First-principles data

crystal	space group	system	measured	functional	critical temperature within the anisotropic Migdal–Eliashberg formalism [K]
BiPb3	Pm-3m, No. 221	mu star: 0.09	Pb0.75Bi0.25 (alloy, amorphous): superconducting temperature = 6.9 K (film)	anisotropic Eliashberg theory in PBEsol	7.8